Calculated properties

TiCu$_2$Al (space group Fm$\bar{3}$m)
functional: r²SCAN
density of electronic states g(E) within roughly 0.2 eV on either side of the Fermi level: 0.397 states/eV per atom
⟨v$_F$⟩: 5.332 10⁵ m/s